Calculated properties

Q: What does HSE06 on r²SCAN geometries give for an In atom (bonded to 5 O; 3.25 Å from the defect) at an O vacancy holding one H (charge -1; as H on metal; the missing O was bonded to 1 In and 2 Ga; nearest metals In at 1.7 Å, Ga at 1.9 Å, Ga at 2.4 Å, In at 3.2 Å and Ga at 3.4 Å) in indium gallium oxide (amorphous, 2 In per 1 Ga) (remark: such values missed their lab check, which had only other elements; a learned potential made the glass; it may ionize in a larger cell; metals trap two of the electrons, and in HSE06 such forms are almost never as stable as charge +1)?
A: The quadrupole coupling C_Q of ¹¹⁵In is -184 MHz.

Task: estimate the LAK on r²SCAN geometries result for an In atom (bonded to 5 O; to 4 O without the defect; 3.32 Å from the defect) at interstitial H (charge -1; as a hydroxyl; nearest metals Ga at 2.3 Å, In at 2.6 Å, In at 2.8 Å, Ga at 3.0 Å and In at 3.3 Å) in amorphous In-Ga oxide (In:Ga = 3:1) (remark: such values missed their lab check, which had only other elements; a learned potential made the glass; the structure isn't a minimum in HSE06; it may ionize in a larger cell; metals trap two of the electrons, and in HSE06 such forms are almost never as stable as charge +1; includes a lasting rearrangement of the glass).
Answer: quadrupole coupling C_Q of ¹¹⁵In -130 MHz

Q: What does LAK on r²SCAN geometries give for an In atom (bonded to 6 O; 3.51 Å from the defect) at an O vacancy holding one H (charge +1; as H on metal; the missing O was bonded to 1 Ga and 3 Zn; nearest metals Ga at 1.8 Å, Zn at 2.1 Å, Zn at 2.4 Å, Zn at 2.5 Å and In at 3.2 Å) in amorphous In-Ga-Zn oxide (In:Ga:Zn = 3:2:1) (remark: such values missed their lab check, which had only other elements; a learned potential made the glass)?
A: The quadrupole coupling C_Q of ¹¹⁵In is 181 MHz.

Q: What does DFT-r2SCAN give for an In atom (bonded to 5 O at 2.09 to 2.16 Å) in amorphous phase of In-Ga-Zn-O with 3:1:1 cation stoichiometry (defect-free, melt-quenched sample 8) (remark: such values missed their lab check, which had only other elements; a learned potential made the glass)?
A: The quadrupole coupling C_Q of ¹¹⁵In is 234 MHz and the field-gradient asymmetry η is 0.19.

Task: estimate the DFT-r2SCAN result for an In atom (bonded to 6 O; 2.94 Å from the defect) at interstitial H (charge -1; as H on metal; nearest metals In at 1.7 Å, In at 2.2 Å, In at 2.6 Å, In at 2.8 Å and In at 2.9 Å) in amorphous In2O3 (remark: such values missed their lab check, which had only other elements; a learned potential made the glass; usually not the lowest form at this charge).
Answer: quadrupole coupling C_Q of ¹¹⁵In -130 MHz and field-gradient asymmetry η 0.89

Task: estimate the HSE06 on r²SCAN geometries result for an In atom (bonded to 5 O; 3.25 Å from the defect) at interstitial H (charge +1; as a hydroxyl; nearest metals In at 2.5 Å, In at 2.6 Å, In at 2.6 Å, In at 2.7 Å and In at 3.2 Å) in amorphous phase of In-Ga-Zn-O with 10:1:1 cation stoichiometry (remark: such values missed their lab check, which had only other elements; a learned potential made the glass).
Answer: quadrupole coupling C_Q of ¹¹⁵In 266 MHz

Task: estimate the LAK on r²SCAN geometries result for an In atom (with a share of the trapped electrons; neighbours O at 2.11, 2.16, 2.24 and 2.26 Å; nearest metal In at 2.98 Å; 3.97 Å from the defect) at interstitial H (charge -1; as a hydroxyl; nearest metals Zn at 2.7 Å, In at 2.7 Å, Zn at 2.8 Å, Zn at 3.1 Å and Zn at 3.1 Å) in indium zinc oxide (amorphous, 1 In per 2 Zn) (remark: such values missed their lab check, which had only other elements; a learned potential made the glass; it may ionize in a larger cell; metals trap two of the electrons, and in HSE06 such forms are almost never as stable as charge +1; includes a lasting rearrangement of the glass).
Answer: quadrupole coupling C_Q of ¹¹⁵In 279 MHz and field-gradient asymmetry η 0.55

Q: What does LAK on r²SCAN geometries give for an In atom (bonded to 6 O; 2.92 Å from the defect) at interstitial H (charge +1; as a hydroxyl; nearest metals Ga at 2.3 Å, In at 2.6 Å, In at 2.7 Å, In at 2.9 Å and In at 2.9 Å) in amorphous phase of In-Ga-Zn-O with 2:3:1 cation stoichiometry (remark: such values missed their lab check, which had only other elements; a learned potential made the glass)?
A: The quadrupole coupling C_Q of ¹¹⁵In is -205 MHz.

Q: What does DFT-r2SCAN give for an In atom (bonded to 5 O and 1 H; to 6 O without the defect; 1.85 Å from the defect) at an O vacancy with one H 4.4 Å away (charge -1; as H on metal; the missing O was bonded to 2 In and 2 Zn; the metals nearest to the vacant site are In at 1.8 Å, In at 2.0 Å, Zn at 2.2 Å, Zn at 3.2 Å and In at 3.5 Å) in indium zinc oxide (amorphous, 2 In per 1 Zn) (remark: such values missed their lab check, which had only other elements; a learned potential made the glass; the structure isn't a minimum in HSE06; it may ionize in a larger cell; metals trap two of the electrons, and in HSE06 such forms are almost never as stable as charge +1)?
A: The quadrupole coupling C_Q of ¹¹⁵In is 158 MHz and the field-gradient asymmetry η is 0.79.

Task: estimate the LAK on r²SCAN geometries result for an In atom (bonded to 5 O; 3.92 Å from the defect) at interstitial H (charge -1; as a hydroxyl; nearest metals In at 2.5 Å, In at 2.5 Å, In at 2.6 Å, In at 2.9 Å and In at 2.9 Å) in indium zinc oxide (amorphous, 5 In per 1 Zn) (remark: such values missed their lab check, which had only other elements; a learned potential made the glass; the structure isn't a minimum in HSE06; it may ionize in a larger cell; metals trap two of the electrons, and in HSE06 such forms are almost never as stable as charge +1; includes a lasting rearrangement of the glass).
Answer: quadrupole coupling C_Q of ¹¹⁵In 161 MHz